{"compound": "bulk diffusion of tungsten in bcc molybdenum", "method": "RPBE", "remark": "the same calculation in r2SCAN missed its lab check", "W–V pair migration energy (Mo sites) [eV]": 1.45}